Computed values

formula & symmetry & system & method & remark & result \\
\hline
BuSH adsorbed on bare anatase TiO2(101) & - & associative (non-dissociative) adsorption at 0.86 nm⁻² & r2SCAN+rVV10 & - & net Bader charge of the adsorbate 0.12 e; vacuum energy level shift on adsorption -0.68 eV \\
gaseous GaMeCl2 & - & name: dichloro(methyl)gallium & PBE0-D3(BJ)//ωB97X-D3(BJ) & - & ionisation energy (vertical) 10.76 eV \\
ZrSi$_2$ & #63 & Ti incorporated on the Si sublattice (TiSi), Wyckoff 4c site of Si, shortest interatomic distance 2.60 Å (to Si) & RPBE + defect scattering theory & not checked against measurements; it's magnetic in only some functionals & Δρ$_0$,avg/c in the dilute limit 86.7 μΩ cm per at.% \\
ScGe$_2$ & #63 & - & RPBE & not checked against measurements & areal ballistic conductance for transport normal to the (111) plane 0.611 ×10¹⁵ S/m²; ballistic conductance per area, mean over all planes 0.579 ×10¹⁵ S/m² \\
Bi dopant at the coincident-lattice interphase boundary between Cu(111) and body-centred cubic Ta(110) & - & one impurity atom per 0.78 nm², near-coincidence match of 14:10 surface cells, in-plane rotation 10.2°, misfit accommodated by straining the tantalum 3.1% and -2.7% & RPBE & the same calculation in r2SCAN missed its lab check; an idealized interface, with no sites tried inside the Ta; the conductor would break within itself first & ΔW$_{sep}$ per solute atom (Rice-Wang), solute on the Cu fracture surface, negative for embrittlement -1.54 eV \\
amorphous In-Ga-Zn-O (In:Ga:Zn = 2:1:2) & - & In atom (bonded to 6 O; 3.56 Å from the defect) at an O vacancy holding one H (charge +1; as H on metal; the missing O was bonded to 1 In, 1 Ga and 2 Zn; nearest metals Zn at 2.0 Å, Zn at 2.0 Å, Ga at 2.2 Å, In at 2.9 Å and Zn at 3.1 Å) & LAK on r2SCAN geometries & such values missed their lab check, which had only other elements; a learned potential made the glass; includes a lasting rearrangement of the glass & ¹¹⁵In quadrupolar coupling constant C_Q 230 MHz \\
polar orthorhombic Hf$_{0.5}$Zr$_{0.5}$O$_2$ (space group Pca2_1) with 12.5% of the cations replaced by In and 12.5% by Nb & - & σ = 0, Hf$_{12}$Zr$_{12}$In$_4$Nb$_4$O$_{64}$ SQS (one configuration), monodomain, direction 1 = longest axis, direction 3 = +P defined from the fluorite structure & PBEsol & not checked against measurements & elastic modulus C44 80 GPa; elastic modulus C55 76 GPa; elastic modulus C66 113 GPa \\
polar orthorhombic (Pca21) Hf0.25Zr0.75O2 with Ce on 3.12% of the cation sites & - & stress-free, one quasi-random Zr24Hf7CeO64 cell, uniform polarization reversal with the polar and spacer layers swapping roles & r2SCAN & not checked against measurements; another path to the same state is lower & ferroelectric switching energy barrier 70.8 meV per formula unit \\
clean Ru(0001) surface & - & reaction Ru(EtCp)2 → C14H17Ru* + H* (by C-H scission; Ru(EtCp)2 = bis(ethylcyclopentadienyl)ruthenium) at a full inhibitor layer of (dimethylamino)trimethylsilane (bound by SiMe3(NMe2) → SiC5H14N* + ½ H2; 1.9 per nm²), surface cell area 1.57 nm² & r2SCAN+rVV10 & not checked against measurements; the inhibitors move aside, over an unknown barrier; the top may be a constrained point on the way into the layer & transition-state energy referenced to the reactants at infinite separation -0.24 eV; transition-state destabilization by the inhibitor (positive if raised), inhibited minus uninhibited surface at their respective best sites 2.05 eV \\
gas-phase proton-transfer reaction MoOF$_4$ + N$_2$H$_4$ → MoO(NH$_2$NH)F$_3$ + HF & - & - & ωB97M-V//ωB97X-D3(BJ) & - & Eckart tunneling coefficient of the highest-lying transition state at 100 °C 1; Eckart tunneling coefficient of the highest-lying transition state at 200 °C 1; Eckart tunneling coefficient of the highest-lying transition state at 300 °C 1; Eckart tunneling coefficient of the highest-lying transition state at 400 °C 1 \\
ZrO$_2$:Al (Pca2₁, 6.25% cation-site substitution, 1.56% of O sites vacant for charge balance) & - & stress-free, Zr$_{30}$Al$_2$O$_{63}$ SQS supercell, one configuration & PBEsol & not checked against measurements & ⟨ε$_∞$⟩ 5.39 \\
CCHCHCHC adsorbed on the Al/Rh-terminated RhAl(110) surface & - & - & rev-vdW-DF2 & - & shortest C–Rh bond length between adsorbate and surface 2.02 Å; shortest C–Al bond length between adsorbate and surface 2.24 Å; maximum C-C bond length within the adsorbate 1.41 Å; d$_{max}$(C-H) within the adsorbate 1.10 Å \\
In$_2$O$_3$ in the amorphous state & - & O atom (bonded to 4 In; 3.81 Å from the defect) at an O vacancy (charge +2; the missing O was bonded to 3 In; nearest metals In at 2.1 Å, In at 2.1 Å, In at 2.3 Å, In at 3.5 Å and In at 3.6 Å) & r2SCAN & not checked against measurements; a learned potential made the glass; includes a lasting rearrangement of the glass; without the cell's charged background, about 0.2 eV higher per unit of positive charge; with the core hole its sign may differ & initial-state O 1s core-level binding energy shift relative to the O average in the defect-free film 0.44 eV; change in the atom's initial-state O 1s binding energy on introducing the defect 0.22 eV \\
hydroxylated (0001) surface of wurtzite ZnO with 5.6 bridging OH groups per nm² & - & Cl atom (bonded to Zn of the surface; accepting an H bond from O) of reacted SiCl4 (split into Cl3Si (on O) and Cl (on Zn)), adsorbed at a surface density of 0.92 × 10¹⁴ per cm² & PBEsol ΔSCF on r2SCAN+rVV10 geometries & its lab check passed, but had no case like this; the slab has an unscreened polarization field; the slab's own field lowers the top's lines by roughly 0.2 eV against the substrate's; other products may be lower & Cl 2p3/2 core ionization energy (relative to the vacuum level of the surface with no adsorbate, calibrated using one experimental peak) 201.32 eV \\
gas-phase oxidative addition Ru(PhEt) + HCl → RuH(PhEt)Cl & - & PhEt: ethylbenzene & ωB97X-D3(BJ) (ωB97X-V for some structures) & - & reaction entropy change ΔS at 298 K and a pressure of 1 bar -156.4 J/(mol K); ZPE contribution to the enthalpy of reaction 13.2 kJ mol⁻¹ \\
Al3Sc & Pm-3m & free-standing 1.02 nm thick (100) film, 5 atomic layers, both faces Al-terminated & r2SCAN & - & relaxed d_1,2 (top layer = 1) 2.062 Å; relaxed d_2,3 (top layer = 1) 2.066 Å; relaxed d_3,4 (top layer = 1) 2.066 Å \\